We ran DFT (r2SCAN) on MoRu4Ga3 intermetallic (#139) and found that its magnitude of CQ(Ru) is 27.0 MHz and its highest ν_NQR(Ru) is 7.48 MHz.